Computed values

| Compound | Symmetry | Case | Functional | Remark | Result |
|---|---|---|---|---|---|
| ScPSe<sub>2</sub>S<sub>2</sub> | #2 | - | HSE | - | calculated bandgap in the monolayer limit 2.53 eV |
| VGaO<sub>4</sub> | #12 | native vanadium interstitial | r2SCAN with HSE06 band edges | further charges may be stable | trap level E<sub>t</sub> − E<sub>v</sub> (−/0) 3.06 eV; trap depth E<sub>c</sub> − E<sub>t</sub> (−/0) 0.65 eV |
| Bi<sub>2</sub>Sr<sub>2</sub>O<sub>2</sub>S<sub>3</sub> | #12 | vacancy on the strontium sublattice, in the growth that favours it most | r2SCAN with HSE06 band edges | - | charge-state +4 formation energy (E<sub>F</sub> at the VB maximum) -0.26 eV; charge-state +3 formation energy (E<sub>F</sub> at the VB maximum) 0.68 eV; charge-state -2 formation energy (E<sub>F</sub> at the VB maximum) 3.72 eV |
| rutile SnO2 | P42/mnm | Pd on Sn's site | r2SCAN with HSE06 band edges | further charges may be stable | emission bandwidth at 300 K for electron capture by a center of charge +1 0.46 eV |
| W<sub>2</sub>Se<sub>3</sub>S | #187 | - | r2SCAN+rVV10 | - | heat of formation -0.68 eV atom⁻¹ |
| ReGd<sub>2</sub>O<sub>5</sub> | #85 | neutral vacancy on the rhenium sublattice, site 2c at 0.25 0.25 0.54, Re-rich | r²SCAN | - | formation energy E<sub>f</sub> 4.60 eV |
| TiAg<sub>2</sub>BaS<sub>4</sub>(010) | #23 | 2 S termination above BaAg<sub>2</sub>Ti | r²SCAN | - | Δz of surface S (positive away from the slab center) 0.09 angstrom |
| Nb0.75Mo0.25 | Im-3m | random alloy | r²SCAN | - | mean nearest-neighbour Nb–Nb distance 2.84 angstrom; ⟨d<sub>NN</sub>(Nb–Mo)⟩ 2.80 angstrom; mean nearest-neighbour Mo–Mo distance 2.78 angstrom |
| Ba3In2O5F2 | I4/mmm | - | r²SCAN | - | calculated energy gap 2.42 eV |
| quartz (SiO<sub>2</sub>) | #154 | hafnium–sodium defect pair (Hf<sub>Si</sub>–Na<sub>i</sub>) | r²SCAN | the host may rearrange around Hf_Si–Na_i(-1) | trap level E<sub>t</sub> − E<sub>v</sub> (−/+) 5.45 eV |
| Al<sub>10</sub>Ru<sub>2</sub>Gd(001) | #63 | GdAl<sub>4</sub> termination above Al | r²SCAN | - | E<sub>vac</sub> − E<sub>F</sub> 4.18 eV |
| Al<sub>5</sub>InSr<sub>3</sub>Ba<sub>2</sub>(0001) | #187 | half a plane of Ba termination above Al and, on the other side, half a plane of Ba termination above SrIn | r²SCAN | - | surface energy averaged over both terminations 0.58 J/m2; mean tensile surface stress averaged over in-plane directions 0.6 N/m |
| LaMnN2 | Pmmn | (001) surface, ending in N over La | r²SCAN | - | local moment on the manganese atoms nearest the surface 2.91 Bohr magnetons |
| ZrHfO<sub>4</sub> | #7 | lanthanum–lanthanum defect pair (La<sub>Hf</sub>–La<sub>Zr</sub>), an ordered alloy | HSE | the host may rearrange around La_Hf–La_Zr(+2); the host may rearrange around La_Hf–La_Zr(+1) | trap level E<sub>t</sub> − E<sub>v</sub> (+/2+) 0.52 eV; trap depth E<sub>c</sub> − E<sub>t</sub> (+/2+) 5.06 eV |
| Ir<sub>3</sub>Si<sub>7</sub>(211) | #229 | half a plane of Si termination above 2 Si, from the bulk band edges | HSE | - | ionization potential 4.78 eV |
| UCr6P4 | P-6m2 | - | r²SCAN | - | heat of formation -0.55 eV atom⁻¹ |
| V<sub>2</sub>HoK<sub>3</sub>O<sub>8</sub>(01-12) | #164 | O termination above KO, from the bulk band edges | r²SCAN | 4f levels left out | E<sub>vac</sub> − E<sub>CBM</sub> 3.00 eV |
| C<sub>13</sub>H<sub>11</sub>CdCl<sub>2</sub>NO<sub>5</sub>(001) | #4 | H termination above H and CN, from the bulk band edges | r2SCAN+rVV10 | - | E<sub>vac</sub> − E<sub>CBM</sub> 3.28 eV |
| monoclinic NbInO<sub>4</sub> | - | vanadium atom occupying a niobium lattice site | r2SCAN with HSE06 band edges | - | unpaired-spin count for q = +4 0.00; unpaired-spin count for q = +3 1; unpaired-spin count for q = +2 0.00; unpaired-spin count for q = 0 0.00; unpaired-spin count for q = -1 1; unpaired-spin count for q = -2 2 |
| SnTe<sub>5</sub> | #12 | - | r2SCAN+rVV10 | - | E<sub>exf</sub> per unit area 20.4 meV Å⁻²; energy cost per atom of exfoliating a layer 100 meV atom⁻¹; monolayer density of states at the Fermi level 0.12 per eV per atom; band overlap energy of an isolated layer 0.05 eV; monolayer WF 5.24 eV |
| β-SbO2 | C2/c | S on O's site, site 8f at 0.19 0.45 0.68, in the growth that favours it most | r2SCAN with HSE06 band edges | - | charge-state +4 formation energy (E<sub>F</sub> at the VB maximum) -0.06 eV; charge-state +3 formation energy (E<sub>F</sub> at the VB maximum) 0.14 eV; charge-state +2 formation energy (E<sub>F</sub> at the VB maximum) 0.43 eV; charge-state +1 formation energy (E<sub>F</sub> at the VB maximum) 0.81 eV; charge-state 0 formation energy (E<sub>F</sub> at the VB maximum) 1.82 eV; charge-state -1 formation energy (E<sub>F</sub> at the VB maximum) 5.73 eV |
| TeSO<sub>5</sub>(010) | #2 | half a plane of O termination above half a plane of O, half a plane of O and O, from the bulk band edges | r2SCAN+rVV10 | - | ionization potential 8.57 eV |
| PtO<sub>2</sub>N<sub>2</sub> | #166 | vacancy on the oxygen sublattice | r2SCAN+rVV10 with HSE06 band edges | - | zero-phonon line (ZPL) for hole capture at q = -1 2.33 eV; lattice relaxation energy for hole capture by the -1 charge state 0.36 eV; mean phonon energy E<sub>ph</sub> for capture of a hole by the -1 charge state 44 meV; lower bound on the Huang–Rhys factor S for hole capture in charge state -1 8.1; classical hole capture barrier from the configuration coordinate diagram (initial charge -1) 2.68 eV; PL peak position for radiative hole capture by the -1 charge state 1.97 eV |
| Zn4BeS5 | I-4m2 | Be vacancy | r2SCAN with HSE06 band edges | - | trap level E<sub>t</sub> − E<sub>v</sub> (2−/−) 1.21 eV; trap depth E<sub>c</sub> − E<sub>t</sub> (2−/−) 2.54 eV |